Simulation summary

According to BEEF-vdW, a neutral vacant Al site (site 1 of 3) in Ti₂Al₅ (space group P1̄, triclinic) (supercell size: 28 atoms, chemical potential limit: Al-rich) (remark: doubtful: it includes the strain energy of another functional's geometry) has an E_f of 1.73 eV. At the HSE06 level, a neutral vacant Sn site (site 1 of 4) in Y₃Sn₇ (space group Cmmm, orthorhombic) (supercell size: 30 atoms, chemical potential limit: Y-rich) (remark: doubtful: it includes the strain energy of another functional's geometry) shows an E_f of -0.49 eV. At the HSE06 level, a neutral vacant Zn site (next to 4 Te) in Hg₃Zn₂SeTe₄ (space group Imm2, orthorhombic) (30-atom supercell, referenced to the pure elements) (remark: doubtful: it includes the strain energy of another functional's geometry) shows an E_f of 2.95 eV. At the r²SCAN+rVV10 level, a neutral vacant Al site (site 1 of 3) in TiRh₆Al₅ (space group Cmmm, orthorhombic) (36-atom supercell, referenced to the pure elements) (remark: doubtful: it includes the strain energy of another functional's geometry) shows an E_f of 2.22 eV. At the r2SCAN level, a neutral Rh vacancy in HfRh2Al5 (space group I4/mmm) (40-atom cell, from the pure elements) shows an E_f of 2.16 eV. At the PET-MAD-S 1.6 (machine-learned potential) level, neutral antisite Ta on the Ag sublattice (next to 6 Ag, 2 Al and 4 Ti) in Ti₂TaAg₃Al₆ (space group I4mm, tetragonal) (48-atom supercell, referenced to the pure elements) shows an E_f of 0.74 eV. At the HSE06 level, a neutral vacant Al site (site 3 of 3) in Ni₆GaAl₅ (space group Cmmm, orthorhombic) (36-atom supercell, referenced to the pure elements) (remark: doubtful: it includes the strain energy of another functional's geometry) shows an E_f of 2.93 eV. According to PBEsol, a neutral Ge vacancy (site 4 of 11) in SnGe11 (space group Pm) (24-atom cell, Sn-rich) (remark: doubtful: a label or description may not fit the structure that was computed) has an E_f of 1.49 eV. According to PBEsol, a neutral S vacancy (site 5 of 5) in Hf3ZrS5Se3 (space group P3m1) (36-atom cell, from the pure elements) (remark: doubtful: it includes the strain energy of another functional's geometry) has an E_f of 3.88 eV. According to optB86b-vdW, a neutral Zn vacancy (site 1 of 3) in Ca2Zn4GeSi3 (space group P-4m2) (30-atom cell, from the pure elements) (remark: doubtful: it includes the strain energy of another functional's geometry) has an E_f of 1.00 eV. According to PBEsol, a neutral Hg vacancy (site 1 of 2) in CdHg2Zn3S6 (space group P3m1) (48-atom cell, from the pure elements) (remark: doubtful) has an E_f of 1.97 eV. According to r2SCAN, a neutral native Ni interstitial in NiSO₄ (space group Cmcm, orthorhombic) (36-atom supercell, referenced to the pure elements) (remark: not the ground state; doubtful) has an E_f of 3.12 eV.